Simulation summary

According to r2SCAN+rVV10, without spin-orbit coupling, averaged at 300 K, over all directions, SrAg2Sn2Cl8 in Pnn2 has a mean hole mass of 2.91 mₑ.

At the r2SCAN+rVV10, without spin-orbit coupling, averaged at 300 K, over all directions level, wurtzite MgTe shows a mean hole mass of 1.33 mₑ.

At the r2SCAN+rVV10, averaged at 300 K level, Li2TeO4 in P4122 shows a mean hole mass of 8.33 mₑ.

According to r2SCAN+rVV10, without spin-orbit coupling, averaged at 300 K, over all directions, NH4Rb4Mn2Cl9 in I-4m2 has a mean hole mass of 10.11 mₑ.

At the r2SCAN+rVV10, averaged at 300 K level, GaAsO4 in P2/c shows a mean hole mass of 4.67 mₑ.

According to r2SCAN+rVV10, without spin-orbit coupling, averaged at 300 K, over all directions, CsPrTeBr2 in Pnma has a mean hole mass of 1.61 mₑ.

At the r2SCAN+rVV10, without spin-orbit coupling, averaged at 300 K, over all directions level, CsGeSe2 in C2/m shows a mean hole mass of 4.00 mₑ.

At the r2SCAN+rVV10, without spin-orbit coupling, averaged at 300 K, over all directions level, KAg2VO4 in I4/mcm shows a mean hole mass of 4.18 mₑ.

According to r2SCAN+rVV10, averaged at 300 K, BaSnF6 in R-3 has a mean hole mass of 11.67 mₑ.

According to r2SCAN+rVV10, without spin-orbit coupling, averaged at 300 K, over all directions, NaLu2AgO4 in P-3m1 has a mean hole mass of 3.00 mₑ.

In the lab, MnTe (hexagonal, P63/mmc) shows a hole mass of 0.35 m_e (single crystal, 2.5e+17 carriers per cm³, 100 K, p-type, from thermopower and resistivity). At the r2SCAN+rVV10, without spin-orbit coupling, averaged at 300 K, over all directions level, NaCl-type MnTe shows a mean hole mass of 0.28 mₑ.

At the r2SCAN+rVV10, without spin-orbit coupling, averaged at 300 K, over all directions level, NaDyO2 in I4_1/amd shows a mean hole mass of 0.99 mₑ.

According to r2SCAN+rVV10, averaged at 300 K, GeSi2O6 in C2/c has a mean hole mass of 2.86 mₑ.

According to r2SCAN+rVV10, without spin-orbit coupling, averaged at 300 K, over all directions, B3 BeTe has a mean hole mass of 0.41 mₑ.

At the r2SCAN+rVV10, without spin-orbit coupling, averaged at 300 K, over all directions level, cubic LiI shows a mean hole mass of 1.04 mₑ.

At the r2SCAN+rVV10, averaged at 300 K level, CaSnF6 in P-31c shows a mean hole mass of 21.59 mₑ.

At the r2SCAN+rVV10, without spin-orbit coupling, averaged at 300 K, over all directions level, Pr6OsBr10 in P-1 shows a mean hole mass of 4.19 mₑ.

At the r2SCAN, averaged at 300 K, over all directions level, LiZnBeAlS4 in I-4 shows a mean hole mass of 1.07 mₑ.

According to r2SCAN+rVV10, without spin-orbit coupling, averaged at 300 K, over all directions, K2SrTeI2 in Ibam has a mean hole mass of 1.24 mₑ.

According to r2SCAN+rVV10, averaged at 300 K, MgGeTeO6 in P4_2nm has a mean hole mass of 1.60 mₑ.

According to r2SCAN+rVV10, without spin-orbit coupling, averaged at 300 K, over all directions, LiDyO2 in Pnma has a mean hole mass of 3.87 mₑ.

At the r2SCAN, without spin-orbit coupling, averaged at 300 K, over all directions level, Sn12Ge11TeO48 in P2/m shows a mean hole mass of 2.76 mₑ.

At the r2SCAN+rVV10, without spin-orbit coupling, averaged at 300 K, over all directions level, LuAcS3 in Pnma shows a mean hole mass of 0.63 mₑ.

According to r2SCAN+rVV10, without spin-orbit coupling, averaged at 300 K, over all directions, CsRbAgNbS4 in C2/c has a mean hole mass of 2.04 mₑ.

According to r2SCAN+rVV10, without spin-orbit coupling, averaged at 300 K, over all directions, ordered Mg0.5Cd0.5Te in Pna2_1 has a mean hole mass of 1.17 mₑ.

At the r2SCAN, averaged at 300 K, over all directions level, LaBiGa2O6 in Cmc2_1 shows a mean hole mass of 1.71 mₑ.

According to r2SCAN+rVV10, without spin-orbit coupling, averaged at 300 K, over all directions, monoclinic Ga2S3 in Cc has a mean hole mass of 1.31 mₑ.

At the r2SCAN, averaged at 300 K, over all directions level, Zn4BeS5 in I-4m2 shows a mean hole mass of 0.72 mₑ.

According to r2SCAN, averaged at 300 K, over all directions, Si16C15N in Pm has a mean hole mass of 0.92 mₑ.

At the r2SCAN+rVV10, averaged at 300 K level, Sn(SO4)(SeO4) in P-3 shows a mean hole mass of 14.63 mₑ.

At the r2SCAN+rVV10, without spin-orbit coupling, averaged at 300 K, over all directions level, orthorhombic SiS2 in Ibam shows a mean hole mass of 1.81 mₑ.

According to r2SCAN, averaged at 300 K, over all directions, BeSiN2 in Pmc2_1 has a mean hole mass of 1.71 mₑ.